Bi substituting for W (next to 2 Mo and 6 W) in TaW5Mo2 [Pm, No. 6] (substitution level 1/20) was studied in PET-OMat-S (machine-learned potential), where its ΔE_sub equals 3.53 eV.
A neutral vacancy on the Mg sublattice (next to 3 S and 1 Se) in Mg4S2SeTe [P3m1, No. 156] (32 atoms/cell) was studied in DFT (PBE) (remark: doubtful: the moment doesn't fit the electron count, so bands are partly filled on this k-mesh), where its net spin magnetization integrated over the cell equals 0.879 μB and its largest local magnetic moment (spin contribution) equals 0.173 μB.